{"compound": "(11-20)-oriented Cd3Mg2S3Te2 surface", "space_group": "R3m", "system": "6.4-Å-thick slab", "method": "SCAN+rVV10", "ionization energy [eV]": 5.76}